Calculated properties

- MnFeSn in #62, -2.4% biaxial strain in the (001) plane: MACE-MPA-0 (machine-learned potential) energy relative to the unstrained cell 11.57 meV/atom, mean in-plane stress, positive in tension -3.584 GPa
- LuBiO4 in P21/c, +0.5% uniaxial strain along [001]: r2SCAN energy relative to the unstrained cell 0.196 meV/atom, uniaxial stress, positive in tension 0.966 GPa
- Ag<sub>10</sub>AlCd in #12, -2.25% biaxial strain in the (010) plane: r2SCAN (remark: doubtful) energy relative to the unstrained cell 8.182 meV/atom
- 27H-SiC in #156, +0.5% biaxial strain in the (0001) plane: PBEsol energy relative to the unstrained cell 0.952 meV/atom, mean in-plane stress, positive in tension 2.923 GPa